{"formula": "BiF₇Hg₂Pb", "sg": "P1", "xc": "HSE", "static εr": 14.4}
{"formula": "Rb2KLuF6", "sg": "P21/c", "xc": "r²SCAN", "static εr": 7.3}
{"formula": "AuF₄Li", "sg": "C2/c", "xc": "r²SCAN", "static εr": 4.7}
{"formula": "O₃PdTe", "sg": "C2/m", "xc": "r²SCAN+rVV10", "static εr": 8.1}
{"formula": "NaZrNSe", "sg": "Pmmn", "xc": "r²SCAN+rVV10", "static εr": 20.1}
{"formula": "KMgPO4", "sg": "Pna21", "xc": "r²SCAN+rVV10", "static εr": 5.4}
{"formula": "Au₂BaGeS₄", "sg": "I222", "xc": "r²SCAN+rVV10", "static εr": 11.6}
{"formula": "beta-BaCu₂S₂", "xc": "r²SCAN", "static εr": 22.6}
{"formula": "O₅PSb", "sg": "C2/c", "xc": "r²SCAN+rVV10", "static εr": 7.1}
{"formula": "BeF₇LiSn", "sg": "P2₁/c", "xc": "r²SCAN+rVV10", "static εr": 3.6}
{"formula": "RbB2F7", "sg": "Pc", "xc": "r²SCAN+rVV10", "static εr": 4.3}
{"formula": "AgYTe2", "sg": "P-421m", "xc": "r²SCAN", "static εr": 17.7}
{"formula": "Al₃CoLi₄O₈", "sg": "R-3m", "xc": "r²SCAN", "static εr": 11.4}
{"formula": "AuRbS", "sg": "Cmcm", "xc": "r²SCAN", "static εr": 8.4}
{"formula": "F₂H₄Mg₃", "sg": "C2/m", "xc": "HSE", "static εr": 4.4}
{"formula": "M-fergusonite LuNbO₄", "xc": "r²SCAN", "static εr": 20.1, "experiment": "static permittivity 17.4 (ceramic, microwave frequency (GHz))"}